Simulation summary

harmonic transition-state theory on RPBE//rev-vdW-DF2 run on CH3CH(CH3)OH(ads) → CH3CH(CH3)O(ads) + H(ads) on acetylacetonate-covered Ir(111) (3.1 ligands/nm²), 1.61 nm² cell, acac: acetylacetonate (remark: the layer has a lower arrangement that the search missed; the search may have missed a lower arrangement of the layer; may be too fast, as any rise to the separated fragments isn't counted; the reactant is unbound in this method, so this means little) finished: log10 of the forward rate constant in s⁻¹ at 200 °C = 2.0, log10 of the forward rate constant in s⁻¹ at 300 °C = 3.8, log10 of the forward rate constant in s⁻¹ at 400 °C = 5.1
harmonic transition-state theory on optB88-vdW//rev-vdW-DF2 run on reaction MoO(Cp)* → MoO* + (Cp)* on Mo(321) (remark: the same calculation in rev-vdW-DF2 missed its lab check on barriers; an adsorbate's ring lies on the surface, and has nearly left its metal) finished: log10 of the forward rate constant in s⁻¹ at 200 °C = 8.3, log10 of the forward rate constant in s⁻¹ at 300 °C = 9.1, log10 of the forward rate constant in s⁻¹ at 400 °C = 9.7
harmonic transition-state theory on r2SCAN+rVV10//rev-vdW-DF2 run on the reaction Hf(NH3)Br3* → Hf(NH2)Br3* + H* on Hf/N-terminated HfN(100) (remark: the same calculation in rev-vdW-DF2 missed its lab check on barriers; the barrier may be too low, as DFT didn't follow the whole path) finished: log10 of the forward rate constant in s⁻¹ at 200 °C = 10.9, log10 of the forward rate constant in s⁻¹ at 300 °C = 11.1, log10 of the forward rate constant in s⁻¹ at 400 °C = 11.3, log10 kb (s⁻¹ per site, unit coverages) at 300 °C = -6.4
harmonic transition-state theory on rev-vdW-DF2 run on the reaction Si3H8* → SiH3SiH2SiH2* + H* on Ni-terminated δ-Ni2Si(100) (axes b < a < c) precovered with 13.4 Si per nm², 1.05 nm² cell (remark: this method missed its lab check on clean surfaces' barriers; the surface itself rearranges) finished: log10 of the forward rate constant in s⁻¹ at 200 °C = 6.1, log10 of the forward rate constant in s⁻¹ at 300 °C = 7.1, log10 of the forward rate constant in s⁻¹ at 400 °C = 7.8, log10 kb (s⁻¹ per site, unit coverages) at 300 °C = -3.7, log10 of the reactive sticking probability at 300 °C = -4.3